Simulation summary

## amorphous In-Ga-O with In:Ga = 2:1, Ga atom (bonded to 5 O; 3.18 Å from the defect) at an O vacancy (charge +2; the missing O was bonded to 2 In and 1 Ga; nearest metals In at 2.2 Å, In at 2.2 Å, Ga at 2.9 Å, In at 3.1 Å and Ga at 3.2 Å)
HSE06 on r2SCAN geometries results
remark: such values missed their lab check; a learned potential made the glass
C_Q(⁷¹Ga): -10.0 MHz

## amorphous Ga-Zn-O with Ga:Zn = 2:1, Ga atom (bonded to 4 O; 2.56 Å from the defect) at interstitial H (charge +1; as a hydroxyl; nearest metals Ga at 2.5 Å, Ga at 2.6 Å, Ga at 2.7 Å, Zn at 2.9 Å and Ga at 2.9 Å)
r2SCAN results
remark: such values missed their lab check; a learned potential made the glass; includes a lasting rearrangement of the glass
C_Q(⁷¹Ga): 19.0 MHz
asymmetry parameter η of the electric field gradient tensor: 0.48

## amorphous indium gallium zinc oxide with an atomic ratio of In:Ga:Zn = 1:4:1, Ga atom (bonded to 6 O; 3.65 Å from the defect) at interstitial H (charge +1; as a hydroxyl; nearest metals Ga at 2.5 Å, Ga at 2.5 Å, Ga at 2.8 Å, Ga at 2.8 Å and In at 3.0 Å)
r2SCAN results
remark: such values missed their lab check; a learned potential made the glass; the sign means little, as η is near 1
C_Q(⁷¹Ga): -23.2 MHz
asymmetry parameter η of the electric field gradient tensor: 0.92

## amorphous In-Ga oxide (In:Ga = 1:1), Ga atom (bonded to 4 O; to 5 O without the defect; 2.47 Å from the defect) at an O vacancy holding one H (charge -1; as H on metal; the missing O was bonded to 2 In and 2 Ga; nearest metals Ga at 2.3 Å, In at 2.3 Å, Ga at 2.5 Å, In at 2.7 Å and Ga at 2.8 Å)
r2SCAN results
remark: such values missed their lab check; a learned potential made the glass; it may ionize in a larger cell; metals trap two of the electrons, and in HSE06 such forms are almost never as stable as charge +1
C_Q(⁷¹Ga): 34.6 MHz
asymmetry parameter η of the electric field gradient tensor: 0.24

## amorphous Ga-Zn-O with Ga:Zn = 5:1, Ga atom (bonded to 5 O; 2.77 Å from the defect) at interstitial H (charge -1; as H on metal; nearest metals Ga at 1.6 Å, Ga at 1.7 Å, Ga at 2.8 Å, Ga at 3.0 Å and Ga at 3.1 Å)
r2SCAN results
remark: such values missed their lab check; a learned potential made the glass; usually not the lowest form at this charge
C_Q(⁷¹Ga): -10.7 MHz
asymmetry parameter η of the electric field gradient tensor: 0.47

## amorphous In-Ga-O with In:Ga = 1:5, Ga atom (bonded to 4 O; 3.92 Å from the defect) at an O vacancy holding one H (charge +1; as H on metal; the missing O was bonded to 3 Ga; nearest metals Ga at 1.9 Å, Ga at 2.2 Å, Ga at 2.5 Å, Ga at 3.4 Å and Ga at 3.4 Å)
LAK on r2SCAN geometries results
remark: such values missed their lab check; a learned potential made the glass; includes a lasting rearrangement of the glass
C_Q(⁷¹Ga): -22.3 MHz

## amorphous Ga-Zn-O with Ga:Zn = 1:5, Ga atom (bonded to 4 O; 2.98 Å from the defect) (the lower in coupling of 2 such) at interstitial H (charge -1; as H on metal; nearest metals Zn at 1.6 Å, Zn at 1.7 Å, Zn at 2.7 Å, Zn at 2.9 Å and Zn at 3.0 Å)
HSE06 on r2SCAN geometries results
remark: such values missed their lab check; a learned potential made the glass; usually not the lowest form at this charge; includes a lasting rearrangement of the glass
C_Q(⁷¹Ga): 6.8 MHz

## Ga2O3 in the amorphous state, Ga atom (bonded to 4 O at 1.83 to 1.92 Å) (the lower in coupling of 2 such), defect-free, melt-quenched sample 6
r2SCAN with semicore states results
remark: such values missed their lab check; a learned potential made the glass; the sign means little, as η is near 1
C_Q(⁷¹Ga): -20.1 MHz

## amorphous indium gallium zinc oxide with an atomic ratio of In:Ga:Zn = 2:3:1, Ga atom (bonded to 4 O; 3.50 Å from the defect) at interstitial H (charge +1; as a hydroxyl; nearest metals Ga at 2.5 Å, In at 2.6 Å, In at 2.8 Å, In at 2.8 Å and In at 3.1 Å)
LAK on r2SCAN geometries results
remark: such values missed their lab check; a learned potential made the glass
C_Q(⁷¹Ga): -17.0 MHz

## amorphous Ga-Zn-O with Ga:Zn = 1:2, Ga atom (bonded to 4 O; 1.92 Å from the defect) at an O vacancy (charge +2; the missing O was bonded to 1 Ga and 2 Zn; nearest metals Zn at 1.8 Å, Ga at 1.9 Å, Zn at 2.2 Å, Ga at 3.1 Å and Zn at 3.4 Å)
r2SCAN results
remark: such values missed their lab check; a learned potential made the glass; includes a lasting rearrangement of the glass
C_Q(⁷¹Ga): -29.7 MHz
asymmetry parameter η of the electric field gradient tensor: 0.66

## amorphous In-Ga-O with In:Ga = 1:2, Ga atom (bonded to 4 O and 1 H; to 5 O without the defect; 1.72 Å from the defect) at an O vacancy with one H 3.6 Å away (charge -1; as H on metal; the missing O was bonded to 1 In and 2 Ga; the metals nearest to the vacant site are In at 1.5 Å, Ga at 1.7 Å, In at 2.5 Å, Ga at 3.0 Å and Ga at 3.3 Å)
LAK on r2SCAN geometries results
remark: such values missed their lab check; a learned potential made the glass; metals trap two of the electrons, and in HSE06 such forms are almost never as stable as charge +1
C_Q(⁷¹Ga): 13.3 MHz

## amorphous In-Ga-Zn oxide (In:Ga:Zn = 3:2:1), Ga atom (bonded to 4 O; 3.17 Å from the defect) at interstitial H (charge -1; as H on metal; nearest metals In at 1.8 Å, In at 1.9 Å, Zn at 3.0 Å, In at 3.2 Å and Ga at 3.2 Å)
r2SCAN results
remark: such values missed their lab check; a learned potential made the glass; usually not the lowest form at this charge; includes a lasting rearrangement of the glass
C_Q(⁷¹Ga): -16.4 MHz
asymmetry parameter η of the electric field gradient tensor: 0.37

## amorphous In-Ga-Zn oxide (In:Ga:Zn = 3:1:2), Ga atom (bonded to 4 O; 3.38 Å from the defect) at interstitial H (charge -1; as a hydroxyl; nearest metals Zn at 2.4 Å, Zn at 2.5 Å, Ga at 2.9 Å, Ga at 3.2 Å and In at 3.3 Å)
LAK on r2SCAN geometries results
remark: such values missed their lab check; a learned potential made the glass; it may ionize in a larger cell; metals trap two of the electrons, and in HSE06 such forms are almost never as stable as charge +1; includes a lasting rearrangement of the glass
C_Q(⁷¹Ga): 14.3 MHz

## InGaZnO4 in the amorphous state, Ga atom (bonded to 4 O; 3.54 Å from the defect) at an O vacancy holding one H (charge -1; as H on metal; the missing O was bonded to 1 In and 2 Ga; nearest metals Ga at 1.7 Å, Ga at 1.8 Å, In at 2.4 Å, Zn at 2.8 Å and Zn at 3.2 Å)
LAK on r2SCAN geometries results
remark: such values missed their lab check; a learned potential made the glass; metals trap two of the electrons, and in HSE06 such forms are almost never as stable as charge +1
C_Q(⁷¹Ga): -7.7 MHz

## amorphous indium gallium zinc oxide with an atomic ratio of In:Ga:Zn = 1:3:2, Ga atom (bonded to 5 O; 3.68 Å from the defect) at an O vacancy with one H 3.9 Å away (charge -1; as H on metal; the missing O was bonded to 1 Ga and 3 Zn; the metals nearest to the vacant site are Ga at 1.6 Å, Zn at 1.6 Å, Ga at 2.0 Å, Ga at 3.2 Å and Ga at 3.3 Å)
HSE06 on r2SCAN geometries results
remark: such values missed their lab check; a learned potential made the glass; it may ionize in a larger cell; metals trap two of the electrons, and in HSE06 such forms are almost never as stable as charge +1
C_Q(⁷¹Ga): 36.9 MHz

## amorphous indium gallium zinc oxide with an atomic ratio of In:Ga:Zn = 2:1:2, Ga atom (bonded to 4 O; 3.73 Å from the defect) at an O vacancy holding two H (charge 0; as two H on metals; the missing O was bonded to 1 In, 1 Ga and 1 Zn; nearest metals Ga at 1.7 Å, Zn at 2.1 Å, In at 2.2 Å, Zn at 3.4 Å and Ga at 3.5 Å)
HSE06 on r2SCAN geometries results
remark: such values missed their lab check; a learned potential made the glass
C_Q(⁷¹Ga): 25.9 MHz

## amorphous Ga-Zn-O with Ga:Zn = 1:1, Ga atom (bonded to 4 O; 3.62 Å from the defect) at an O vacancy (charge +2; the missing O was bonded to 2 Ga and 1 Zn; nearest metals Ga at 1.7 Å, Ga at 2.0 Å, Zn at 2.3 Å, Ga at 2.6 Å and Ga at 2.7 Å)
HSE06 on r2SCAN geometries results
remark: such values missed their lab check; a learned potential made the glass
C_Q(⁷¹Ga): -15.1 MHz

## amorphous indium gallium zinc oxide with an atomic ratio of In:Ga:Zn = 1:1:4, Ga atom (neighbours O at 1.83, 1.84 and 1.86 Å; H at 1.65 Å; nearest metal Zn at 3.08 Å; 1.65 Å from the defect) at an O vacancy holding one H (charge +1; as H on metal; the missing O was bonded to 1 Ga and 2 Zn; nearest metals Ga at 1.8 Å, Zn at 2.1 Å, Zn at 2.8 Å, Zn at 3.2 Å and Zn at 3.3 Å)
r2SCAN results
remark: such values missed their lab check; a learned potential made the glass
C_Q(⁷¹Ga): -5.4 MHz
asymmetry parameter η of the electric field gradient tensor: 0.30